Within SG4, W2Mo2SeTe7 (space group P3m1) (remark: doubtful: it includes the strain energy of another functional's geometry) is found to have a ΔHf of -0.2 eV per atom.

Cu2ZnZrS4 (space group Pmn21) was studied in BLYP (remark: doubtful: it includes the strain energy of another functional's geometry), where its ΔHf equals -1.0 eV per atom.